DFT results

Crystal, Method, Remark, Result
amorphous Al₀.₅₅Si₀.₃₆La₀.₀₉Ox, a learned potential, -, ρ 2.986 g/cm³; number density (ρN) 74.92 atoms/nm³; average cation CN 4.472
"amorphous tin indium gallium oxide (In/(Sn+In+Ga) = 0.3, Ga/(Sn+In+Ga) = 0.22)", r2SCAN+rVV10, a learned potential made the glass, ρ 6.385 g/cm³; E 112 GPa; mean coordination of the cations 5.52; bond length averaged over all bonds 2.062 Å; per-atom formation energy -1.80 eV per atom
amorphous TiZrOx (Ti:Zr = 88:12), r2SCAN+rVV10, a learned potential made the glass, ρ 4.102 g/cm³; E 133 GPa; mean coordination of the cations 5.77; bond length averaged over all bonds 1.972 Å; per-atom formation energy -3.34 eV per atom
amorphous Zn₀.₅Hf₀.₂₅Mg₀.₂₅Ox, r2SCAN+rVV10, a learned potential made the glass, ρ 6.255 g/cm³; E 106 GPa; mean coordination of the cations 4.76; bond length averaged over all bonds 2.026 Å; per-atom formation energy -2.54 eV per atom
amorphous Hf₀.₆₃Y₀.₂₃Al₀.₁₄Ox, r2SCAN+rVV10, a learned potential made the glass, ρ 7.910 g/cm³; E 146 GPa; mean coordination of the cations 6.23; bond length averaged over all bonds 2.131 Å; per-atom formation energy -3.70 eV per atom
amorphous Hf₀.₆₄Ta₀.₂Si₀.₁₆Ox, r2SCAN+rVV10, a learned potential made the glass, ρ 7.856 g/cm³; E 114 GPa; mean coordination of the cations 5.82; bond length averaged over all bonds 2.026 Å; per-atom formation energy -3.43 eV per atom
amorphous Al₀.₆₂Si₀.₃₈Ox, r2SCAN+rVV10, a learned potential made the glass, ρ 2.728 g/cm³; E 107 GPa; mean coordination of the cations 4.27; bond length averaged over all bonds 1.736 Å; per-atom formation energy -3.08 eV per atom
amorphous Al₀.₄₂Si₀.₃B₀.₂₈Ox, r2SCAN+rVV10, a learned potential made the glass, ρ 2.459 g/cm³; E 79.6 GPa; mean coordination of the cations 3.90; bond length averaged over all bonds 1.647 Å; per-atom formation energy -2.91 eV per atom
amorphous Zn59In17Sn12W12 oxide, r2SCAN+rVV10, a learned potential made the glass, ρ 6.404 g/cm³; E 90.5 GPa; mean coordination of the cations 4.91; bond length averaged over all bonds 2.022 Å; per-atom formation energy -1.76 eV per atom
amorphous Al₀.₆₄La₀.₂₈Nb₀.₀₈Ox, r2SCAN+rVV10, a learned potential made the glass, ρ 4.395 g/cm³; E 105 GPa; mean coordination of the cations 5.27; bond length averaged over all bonds 2.088 Å; per-atom formation energy -3.37 eV per atom
amorphous Ni₀.₆₈N₀.₃₂, r²SCAN, a learned potential made the glass, ρ 7.089 g/cm³; mean coordination 9.12; bond length averaged over all bonds 2.335 Å; per-atom formation energy 0.183 eV per atom
amorphous Si91Zr9 oxide, r2SCAN+rVV10, a learned potential made the glass, ρ 2.441 g/cm³; E 67.6 GPa; mean coordination of the cations 4.12; bond length averaged over all bonds 1.667 Å; per-atom formation energy -3.02 eV per atom